| crystal | case | functional | remark | pair potential V(r) at r = 1.1 Å [eV] | pair potential V(r) at r = 1.2 Å [eV] | pair potential V(r) at r = 1.3 Å [eV] | pair potential V(r) at r = 1.4 Å [eV] | pair potential V(r) at r = 1.5 Å [eV] | pair potential V(r) at r = 1.6 Å [eV] |
|---|---|---|---|---|---|---|---|---|---|
| isolated neutral Os–Ir atom pair | lowest-lying state found, measured from the free-atom dissociation limit | scalar-relativistic LDA | not checked against measurements; lacks spin-orbit coupling, which matters here | 176.9 | 104.7 | 60.27 | 32.96 | 16.26 | 6.151 |